{"compound": "H_O (one H on an O site) in amorphous SnO2", "method": "HSE06 (relaxed in HSE06)", "remark": "a learned potential made the glass; not checked against measurements; leaves out levels buried in the valence band; some of its traps are shallow in r2SCAN, and may ionise in a larger cell", "σ_sites of the occupied KS defect level, charge -1 [eV]": 0.38}